Ta3RhPt2 in P4/mmm by DFT (PBEsol) -> elastic tensor component C33 464.9 GPa, elastic tensor component C44 151.2 GPa, ħω_p (directional average) 6.247 eV, in-plane Drude plasma frequency 6.658 eV, ρ_0λ averaged over transport directions 8.018 10⁻¹⁶ Ω m², ab-plane ρ × λ 6.970 10⁻¹⁶ Ω m²
strontium lithium telluride SrLi₂Te₂ in I4/mmm by DFT (PBEsol) -> elastic tensor component C33 69.59 GPa, elastic tensor component C44 5.89 GPa, Voigt-Reuss-Hill Poisson ratio ν_VRH 0.328, speed of sound (longitudinal, polycrystalline) 3.354 km/s, transverse wave speed c_T in a polycrystalline solid 1.696 km/s, Debye temperature from elastic constants 191.3 K
hafnium titanium carbide HfTi₂C₃ in P3m1 by DFT (PBEsol) -> elastic tensor component C33 490.8 GPa, elastic tensor component C44 139.7 GPa, Voigt-Reuss-Hill Poisson ratio ν_VRH 0.330
IrNiPb4 in P4/mmm by HSE06 hybrid DFT -> elastic tensor component C33 131.5 GPa, elastic tensor component C44 14.99 GPa, Voigt-Reuss-Hill Poisson ratio ν_VRH 0.376, speed of sound (longitudinal, polycrystalline) 2.939 km/s, transverse wave speed c_T in a polycrystalline solid 1.310 km/s, Debye temperature from elastic constants 153.6 K
Ti6ZnSn2 in P-62m by DFT (PBEsol) -> elastic tensor component C33 137.3 GPa, elastic tensor component C44 78.55 GPa, Voigt-Reuss-Hill Poisson ratio ν_VRH 0.299, speed of sound (longitudinal, polycrystalline) 5.619 km/s, transverse wave speed c_T in a polycrystalline solid 3.007 km/s, Debye temperature from elastic constants 384.4 K
SrCuPF in P4/nmm by HSE06 hybrid DFT -> elastic tensor component C33 88.54 GPa, elastic tensor component C44 45.75 GPa, Voigt-Reuss-Hill Poisson ratio ν_VRH 0.276, speed of sound (longitudinal, polycrystalline) 4.968 km/s, transverse wave speed c_T in a polycrystalline solid 2.764 km/s, Debye temperature from elastic constants 354.3 K
La₂AsSb in P4/mmm by DFT (PBEsol) -> elastic tensor component C33 154.6 GPa, elastic tensor component C44 22.43 GPa, Voigt-Reuss-Hill Poisson ratio ν_VRH 0.261, speed of sound (longitudinal, polycrystalline) 4.184 km/s, transverse wave speed c_T in a polycrystalline solid 2.382 km/s, Debye temperature from elastic constants 250.6 K
intermetallic MoNi₃ in P6₃/mmc by HSE06 hybrid DFT -> elastic tensor component C33 453.8 GPa, elastic tensor component C44 79.70 GPa, Voigt-Reuss-Hill Poisson ratio ν_VRH 0.330, speed of sound (longitudinal, polycrystalline) 6.202 km/s, transverse wave speed c_T in a polycrystalline solid 3.128 km/s, Debye temperature from elastic constants 462.9 K
intermetallic Ta₃Nb₂Zn in P4/mmm by DFT (PBEsol) -> elastic tensor component C33 273.4 GPa, elastic tensor component C44 58.43 GPa, ħω_p (directional average) 5.479 eV, in-plane Drude plasma frequency 6.131 eV, ħω_p,c 3.858 eV, ρ_0λ averaged over transport directions 7.888 10⁻¹⁶ Ω m²
Ta₂Nb₂CN in P3m1 by DFT (PBEsol) -> elastic tensor component C33 458.5 GPa, elastic tensor component C44 109.5 GPa, Voigt-Reuss-Hill Poisson ratio ν_VRH 0.291, speed of sound (longitudinal, polycrystalline) 6.049 km/s, transverse wave speed c_T in a polycrystalline solid 3.285 km/s, Debye temperature from elastic constants 458.1 K
ZrWS₃Te in P3m1 by optB88-vdW -> elastic tensor component C33 48.00 GPa, elastic tensor component C44 8.84 GPa, Voigt-Reuss-Hill Poisson ratio ν_VRH 0.286
intermetallic TiNbRu₄Al₂ in P4/mmm by DFT (PBEsol) -> elastic tensor component C33 386.1 GPa, elastic tensor component C44 109.8 GPa, Voigt-Reuss-Hill Poisson ratio ν_VRH 0.299, speed of sound (longitudinal, polycrystalline) 6.588 km/s, transverse wave speed c_T in a polycrystalline solid 3.525 km/s, Debye temperature from elastic constants 486.2 K
intermetallic Y₃PtZn₂ in P4/mmm by HSE06 hybrid DFT -> elastic tensor component C33 108.7 GPa, elastic tensor component C44 45.77 GPa, Voigt-Reuss-Hill Poisson ratio ν_VRH 0.280, speed of sound (longitudinal, polycrystalline) 4.166 km/s, transverse wave speed c_T in a polycrystalline solid 2.303 km/s, Debye temperature from elastic constants 271.3 K
europium boride EuB₂ in I4/mmm by DFT (PBEsol) (remark: not the ground state) -> elastic tensor component C33 208.0 GPa, elastic tensor component C44 -155.5 GPa, maximum local spin moment 6.296 Bohr magnetons
ruthenium hafnium germanide Ru₂HfGe₂ in I4/mmm by DFT (PBEsol) -> elastic tensor component C33 301.2 GPa, elastic tensor component C44 42.56 GPa, Voigt-Reuss-Hill Poisson ratio ν_VRH 0.368, speed of sound (longitudinal, polycrystalline) 4.942 km/s, transverse wave speed c_T in a polycrystalline solid 2.261 km/s, Debye temperature from elastic constants 299.7 K
Ti₃VC₂N₂ in P4mm by DFT (PBEsol) -> elastic tensor component C33 608.5 GPa, elastic tensor component C44 183.0 GPa, Voigt-Reuss-Hill Poisson ratio ν_VRH 0.214, speed of sound (longitudinal, polycrystalline) 10.19 km/s, transverse wave speed c_T in a polycrystalline solid 6.146 km/s, Debye temperature from elastic constants 961.8 K
Cs₄RbCuO₂S in P4/mmm by DFT (PBEsol) -> elastic tensor component C33 50.42 GPa, elastic tensor component C44 4.95 GPa, Voigt-Reuss-Hill Poisson ratio ν_VRH 0.344, speed of sound (longitudinal, polycrystalline) 2.840 km/s, transverse wave speed c_T in a polycrystalline solid 1.383 km/s, Debye temperature from elastic constants 144.1 K
dicesium zinc tetrachloride (Cs₂ZnCl₄) in I4/mmm by HSE06 hybrid DFT -> elastic tensor component C33 30.28 GPa, elastic tensor component C44 4.51 GPa, Voigt-Reuss-Hill Poisson ratio ν_VRH 0.296, speed of sound (longitudinal, polycrystalline) 2.702 km/s, transverse wave speed c_T in a polycrystalline solid 1.455 km/s, Debye temperature from elastic constants 152.6 K
intermetallic Ni₂Ag₂Zn in I4/mmm by DFT (PBEsol) -> elastic tensor component C33 172.2 GPa, elastic tensor component C44 83.48 GPa, Voigt-Reuss-Hill Poisson ratio ν_VRH 0.349, speed of sound (longitudinal, polycrystalline) 4.705 km/s, transverse wave speed c_T in a polycrystalline solid 2.263 km/s, Debye temperature from elastic constants 319.9 K
ZrAu5Sb in P4/mmm by DFT (PBEsol) -> elastic tensor component C33 164.4 GPa, elastic tensor component C44 39.28 GPa, Voigt-Reuss-Hill Poisson ratio ν_VRH 0.399, speed of sound (longitudinal, polycrystalline) 3.305 km/s, transverse wave speed c_T in a polycrystalline solid 1.357 km/s, Debye temperature from elastic constants 168.7 K
indium scandium oxide InScO₃ in R3c by DFT (PBEsol) -> elastic tensor component C33 230.0 GPa, elastic tensor component C44 71.23 GPa, Voigt-Reuss-Hill Poisson ratio ν_VRH 0.322, speed of sound (longitudinal, polycrystalline) 6.889 km/s, transverse wave speed c_T in a polycrystalline solid 3.527 km/s, Debye temperature from elastic constants 511.8 K
titanium tungsten niobium carbide TiWNbC₃ in P3m1 by DFT (PBEsol) -> elastic tensor component C33 549.5 GPa, elastic tensor component C44 246.7 GPa, Voigt-Reuss-Hill Poisson ratio ν_VRH 0.229, speed of sound (longitudinal, polycrystalline) 7.953 km/s, transverse wave speed c_T in a polycrystalline solid 4.715 km/s, Debye temperature from elastic constants 713.1 K
RbKPtH2 in R3m by DFT (PBEsol) -> elastic tensor component C33 26.71 GPa, elastic tensor component C44 5.64 GPa, Voigt-Reuss-Hill Poisson ratio ν_VRH 0.325, speed of sound (longitudinal, polycrystalline) 2.376 km/s, transverse wave speed c_T in a polycrystalline solid 1.210 km/s, Debye temperature from elastic constants 136.2 K
RaPbSeO₆ in P312 by DFT (PBEsol) -> elastic tensor component C33 102.0 GPa, elastic tensor component C44 31.44 GPa, Voigt-Reuss-Hill Poisson ratio ν_VRH 0.329, speed of sound (longitudinal, polycrystalline) 4.295 km/s, transverse wave speed c_T in a polycrystalline solid 2.168 km/s, Debye temperature from elastic constants 286.6 K